DFT results

Q: What does DFT (r2SCAN) give for MoN2Ta (Pmm2) (Pmm2 ordering, 33% unlike pairs)?
A: The average volume per atom is 10.4 A^3/atom.